crystal	symmetry	method	result
Li2Cr3VO8	R-3m	a learned potential, on a structure that the potential relaxed and DFT didn't	volume after relaxation with a machine-learning interatomic potential instead of DFT 9.85 Å³/atom; E_f (MLIP energy and geometry, not DFT-relaxed) -2.355 eV per atom; MLIP energy above competing phases (MLIP-relaxed structure, no DFT relaxation) 47 meV/atom
TlAg3F6	P21/c	r2SCAN+rVV10	D_calc 7.23 g cm⁻³; energy relative to the most stable decomposition products 40 meV/atom; cohesive energy per atom 3.23 eV per atom